First-principles data

formula; system; functional; remark; Arrhenius activation energy of molecular desorption (250 °C) [eV]; log10 of the prefactor of molecular desorption in s⁻¹ (250 °C); log10 of the rate constant of molecular desorption in s⁻¹ (150 °C); log10 of the rate constant of molecular desorption in s⁻¹ (250 °C); log10 of the rate constant of molecular desorption in s⁻¹ (350 °C)
amorphous SiO₂ with 4.1 OH/nm²; "Mo(C6H6)2 adsorbed on a full inhibitor layer of (dimethylamino)trimethylsilane (bound by SiMe3(NMe2) + H* → SiC3H9* + C2H7N; 2.8 per nm²), less one molecule per cell,, simulation cell cross-section 1.45 nm²"; transition-state theory on r2SCAN+rVV10; "not checked against measurements; a structure isn't fully relaxed; one patch of a glass that a learned potential made; the slab has a lower form; with estimated vibrations"; 0.60; 16.4; 9.3; 10.7; 11.6